DFT results

We ran r2SCAN+SOC on the (10-10) surface of AgAl5 (space group P-3m1, #164) (9.9 Å slab) and found that its surface energy is 1.0 J/m2. When the (11-20) surface of β-CN2Sr (space group R-3m, #166) (5.9 Å slab) is calculated with SG4 (remark: doubtful: it includes the strain energy of another functional's geometry), the surface energy is 0.6 J/m2. We ran SevenNet-0 (machine-learned potential) on the (11-20) surface of Ba2CuP2Pd (space group P-6m2, #187) (4.2 Å slab) and found that its surface energy is 0.5 J/m2. We ran PET-OMat-S (machine-learned potential) on the (110) surface of Fe3NiPt2 (space group P4/mmm, #123) (11.2 Å slab) and found that its surface energy is 2.2 J/m2. When the (110) surface of BaGeP2 (space group I-42d, #122) (20.3 Å slab) is calculated with PET-OMAD-S (machine-learned potential), the surface energy is 0.5 J/m2. We ran MACE-MPA-0 (machine-learned potential) on the (001) surface of Co6NbTi5 (space group Immm, #71) (11.7 Å slab) and found that its surface energy is 2.0 J/m2. When the (100) surface of InLaO (space group P4/nmm, #129) (10.1 Å slab) is calculated with HISS+SOC (remark: doubtful: it includes the strain energy of another functional's geometry), the surface energy is 0.6 J/m2. When the (100) surface of Cu2InRh (space group I-4m2, #119) (3.9 Å slab) is calculated with r2SCAN, the surface energy is 1.5 J/m2. When the (11-20) surface of Li2Na2P2Sr (space group R-3m, #166) (8.8 Å slab) is calculated with HSE06, the surface energy is 0.7 J/m2. We ran PBEsol on the (100) surface of GeScSe (space group P4/nmm, #129) (7.3 Å slab) and found that its surface energy is 1.0 J/m2. We ran PBEsol+D3(BJ) on the (001) surface of AgCaSr (space group C2/m, #12) (21.7 Å slab) (remark: doubtful: it includes the strain energy of another functional's geometry) and found that its surface energy is 0.8 J/m2. We ran PET-MAD-S 1.6 (machine-learned potential) on the (010) surface of LaO4Sr (space group Cm, #8) (8.1 Å slab) and found that its surface energy is 0.9 J/m2. When the (10-10) surface of Nb2Ru3Ti (space group P-3m1, #164) (3.8 Å slab) is calculated with r2SCAN+SOC, the surface energy is 2.5 J/m2. We ran HSE06 on the (11-20) surface of AgPt2 (space group P-3m1, #164) (12.4 Å slab) (remark: doubtful: it includes the strain energy of another functional's geometry) and found that its surface energy is 1.7 J/m2. When the (100) surface of SrRh2Zn2 (space group I4/mmm) (8.5 Å film) is calculated with r2SCAN+D3(BJ)-ATM, the surface energy is 1.4 J/m2. When the (010) surface of Li2O3Zr (space group Cmmm, #65) (4.7 Å slab) is calculated with r2SCAN, the surface energy is 0.7 J/m2. We ran PET-OMat-S (machine-learned potential) on the (100) surface of Au2Cu2Sn (space group P4/mbm, #127) (13.8 Å slab) and found that its surface energy is 0.9 J/m2. We ran PET-MAD-S 1.6 (machine-learned potential) on the (110) surface of Heusler ZrNi2Ga (space group Fm-3m) (4.3 Å film) and found that its surface energy is 1.7 J/m2. We ran EAM (force field) on the (100) surface of AgAu2 (space group Pnma, #62) (11.6 Å slab) and found that its surface energy is 1.2 J/m2. When the (110) surface of CaMgYZn (space group P4mm) (7.6 Å film) is calculated with HSE12s (remark: doubtful: it includes the strain energy of another functional's geometry), the surface energy is 0.8 J/m2. When the (10-10) surface of Mn3SiTi2 (space group P63/mmc, #194) (12.2 Å slab) is calculated with PET-OMat-S (machine-learned potential), the surface energy is 2.6 J/m2. We ran r2SCAN on the (110) surface of Rh5SrY4 (space group P4/mmm, #123) (4.8 Å slab) and found that its surface energy is 1.1 J/m2. We ran PET-MAD-S 1.6 (machine-learned potential) on the (001) surface of InN3ScY (space group P4/nmm, #129) (13.9 Å slab) and found that its surface energy is 1.0 J/m2. When the (010) surface of CuLa6Se5 (space group C2/m, #12) (12.7 Å slab) is calculated with HSE06 (remark: doubtful: it includes the strain energy of another functional's geometry), the surface energy is 0.9 J/m2.